Simulation summary

r2SCAN run on VF3 (Im-3) finished: magnetic moment per atom = 0.50 μ_B/atom
r²SCAN+U run on AlNaSiO4 (P-3) finished: magnetic moment per atom = 0.00 μ_B/atom
r²SCAN+rVV10 run on 1T-MnO2 finished: magnetic moment per atom = 1.00 μ_B/atom
BEEF-vdW run on C14 Be2V finished: magnetic moment per atom = 0.00 μ_B/atom
PBE run on Cs2TeI6 (Fm-3m) finished: magnetic moment per atom = 0.00 μ_B/atom
PBE run on Al9Ti (Cmmm) finished: magnetic moment per atom = 0.00 μ_B/atom
PBEsol run on Pt2CsO4 (I41/a) finished: magnetic moment per atom = 0.00 μ_B/atom
r²SCAN+U run on Mn2HF3 (Cc) finished: magnetic moment per atom = 0.00 μ_B/atom
r²SCAN+rVV10 run on YCoI (P-3m1) (remark: the magnetic order is undecided) finished: magnetic moment per atom = 0.36 μ_B/atom
r²SCANh run on NbYCa2O6 (R3) finished: magnetic moment per atom = 0.00 μ_B/atom
r2SCAN run on CrMg2H8 (I-42m) finished: magnetic moment per atom = 0.00 μ_B/atom
r2SCAN run on NaClF2 (P3121) finished: magnetic moment per atom = 0.00 μ_B/atom
r2SCAN run on ThV2O7 (P63/mmc) finished: magnetic moment per atom = 0.00 μ_B/atom
r²SCAN+rVV10 run on GeP (F-43m) finished: magnetic moment per atom = 0.00 μ_B/atom
r²SCAN+rVV10 run on CuTlTe4 (P212121) finished: magnetic moment per atom = 0.00 μ_B/atom
PBE+U run on NbNiBa2O6 (R-3m) (remark: the magnetic order is undecided) finished: magnetic moment per atom = 0.00 μ_B/atom
r2SCAN run on Ni4TeSe3S4 (R3) finished: magnetic moment per atom = 0.00 μ_B/atom
r2SCAN run on Li2Th2CAs2 (R-3m) finished: magnetic moment per atom = 0.00 μ_B/atom
r2SCAN run on Al2PbO4 (Ama2) finished: magnetic moment per atom = 0.00 μ_B/atom
r²SCAN+U run on Co2KF6 (Pmn21) finished: magnetic moment per atom = 0.11 μ_B/atom
HSEsol run on Zn2P2Se6 (R-3) finished: magnetic moment per atom = 0.00 μ_B/atom
r²SCAN+U+rVV10 run on NbTi2Cl6 (P-31m) (remark: the magnetic order is undecided) finished: magnetic moment per atom = 0.11 μ_B/atom
r²SCANh run on Cs2Hf4O9 (P21/m) finished: magnetic moment per atom = 0.00 μ_B/atom
r2SCAN run on Fe3Co2O6 (C2/m) finished: magnetic moment per atom = 0.00 μ_B/atom